Simulation summary

Calculations on Zn5AuCu4 [P4/mmm] with DFT-r2SCAN yield a calculated energy gap including spin-orbit interaction of 0.00 eV. Calculations on GaAuMg2Ba [I4mm] with DFT-r2SCAN yield a calculated energy gap including spin-orbit interaction of 0.00 eV.